{"formula": "Mn2Ni", "sg": "I4_1/amd, tetragonal", "xc": "r²SCAN", "bare Drude plasma energy [eV]": 3.15, "minimum unscreened plasma energy over polarizations [eV]": 1.85, "energy of the lowest plasmon mode [eV]": 12.23, "solar absorptance at zero transmittance [%]": 43, "visible transmittance T_vis at a film thickness of 10 nm [%]": 15, "hyperbolic bandwidth [eV]": 0.00}
{"formula": "Y2PdAl6", "sg": "P-3m1, trigonal", "xc": "r²SCAN", "bare Drude plasma energy [eV]": 3.98, "minimum unscreened plasma energy over polarizations [eV]": 3.76, "energy of the lowest plasmon mode [eV]": 15.13, "plasmonic figure of merit −ε′/ε″ at 633 nm": 0.09, "solar absorptance at zero transmittance [%]": 39, "visible transmittance T_vis at a film thickness of 10 nm [%]": 21}
{"formula": "α-CeAl3", "sg": "P63/mmc", "xc": "r²SCAN", "bare Drude plasma energy [eV]": 2.75, "minimum unscreened plasma energy over polarizations [eV]": 2.02, "energy of the lowest plasmon mode [eV]": 13.79, "plasmonic figure of merit −ε′/ε″ at 633 nm": 0.17, "solar absorptance at zero transmittance [%]": 40, "visible transmittance T_vis at a film thickness of 10 nm [%]": 21, "experiment": "CeAl3 (phase not stated): plasma energy 4 eV (10 K, Drude, unrenormalised, above coherence temperature, optical conductivity)"}
{"formula": "DyIrIn", "sg": "P-62m, hexagonal", "xc": "r²SCAN", "bare Drude plasma energy [eV]": 3.27, "minimum unscreened plasma energy over polarizations [eV]": 2.66, "energy of the lowest plasmon mode [eV]": 13.93, "plasmonic figure of merit −ε′/ε″ at 633 nm": 0.11, "solar absorptance at zero transmittance [%]": 42, "visible transmittance T_vis at a film thickness of 10 nm [%]": 30}
{"formula": "Y2Au4GaAl3", "sg": "P-4m2, tetragonal", "xc": "r²SCAN", "bare Drude plasma energy [eV]": 5.49, "minimum unscreened plasma energy over polarizations [eV]": 4.38, "energy of the lowest plasmon mode [eV]": 12.03, "plasmonic figure of merit −ε′/ε″ at 633 nm": 0.32, "solar absorptance at zero transmittance [%]": 37, "visible transmittance T_vis at a film thickness of 10 nm [%]": 35}
{"formula": "AuSn", "sg": "Fm-3m, cubic", "xc": "r²SCAN", "bare Drude plasma energy [eV]": 10.28, "energy of the lowest plasmon mode [eV]": 10.42, "plasmonic figure of merit −ε′/ε″ at 633 nm": 0.93, "solar absorptance at zero transmittance [%]": 14, "visible transmittance T_vis at a film thickness of 10 nm [%]": 14, "interband ε_2 averaged over 800–2500 nm": 16}
{"formula": "RhPt3Ga2", "sg": "Pmc2_1, orthorhombic", "xc": "r²SCAN", "bare Drude plasma energy [eV]": 3.31, "minimum unscreened plasma energy over polarizations [eV]": 2.81, "energy of the lowest plasmon mode [eV]": 21.06, "plasmonic figure of merit −ε′/ε″ at 633 nm": 0.19, "solar absorptance at zero transmittance [%]": 39, "visible transmittance T_vis at a film thickness of 10 nm [%]": 22}
{"formula": "PdAl6Si2", "sg": "P-62m", "xc": "r²SCAN", "bare Drude plasma energy [eV]": 5.78, "minimum unscreened plasma energy over polarizations [eV]": 4.78, "energy of the lowest plasmon mode [eV]": 17.30, "plasmonic figure of merit −ε′/ε″ at 633 nm": 0.11, "solar absorptance at zero transmittance [%]": 30, "visible transmittance T_vis at a film thickness of 10 nm [%]": 7}
{"formula": "Sr2MgPtO6", "sg": "R-3", "xc": "r²SCAN", "bare Drude plasma energy [eV]": 1.83, "energy of the lowest plasmon mode [eV]": 11.26, "solar absorptance at zero transmittance [%]": 78, "visible transmittance T_vis at a film thickness of 10 nm [%]": 87, "hyperbolic bandwidth [eV]": 0.00, "interband ε_2 averaged over 800–2500 nm": 5.1}
{"formula": "PtAg4", "sg": "R-3m, rhombohedral", "xc": "r²SCAN", "bare Drude plasma energy [eV]": 7.54, "minimum unscreened plasma energy over polarizations [eV]": 6.24, "plasmonic figure of merit −ε′/ε″ at 633 nm": 1.9, "solar absorptance at zero transmittance [%]": 21, "visible transmittance T_vis at a film thickness of 10 nm [%]": 43, "hyperbolic bandwidth [eV]": 0.00}
{"formula": "Ca3AuSn3Ge2", "sg": "P-62m", "xc": "r²SCAN", "bare Drude plasma energy [eV]": 4.58, "minimum unscreened plasma energy over polarizations [eV]": 4.08, "energy of the lowest plasmon mode [eV]": 12.91, "plasmonic figure of merit −ε′/ε″ at 633 nm": 0.13, "solar absorptance at zero transmittance [%]": 40, "visible transmittance T_vis at a film thickness of 10 nm [%]": 22}
{"formula": "La2Ni2Al", "sg": "P4/mbm, tetragonal", "xc": "r²SCAN", "bare Drude plasma energy [eV]": 3.63, "minimum unscreened plasma energy over polarizations [eV]": 3.35, "energy of the lowest plasmon mode [eV]": 12.61, "plasmonic figure of merit −ε′/ε″ at 633 nm": 0.13, "solar absorptance at zero transmittance [%]": 38, "visible transmittance T_vis at a film thickness of 10 nm [%]": 21}